DFT results

Within DFT-PBEsol, the band of the antisymmetric Si-O stretch of OH bonded to Si (mixed with the bend of OH bonded to Si; 2 modes per cell) at the reacting site before the step O-H* + HfCl4 → O-HfCl3* + HCl on α-quartz SiO2(0001) with 9.7 geminal SiOH/nm² (1.4 nm² surface cell) (remark: not checked against measurements; rough, from few k-points) is found to have an infrared intensity (per cell, summed over both in-plane directions) of 480 km/mol.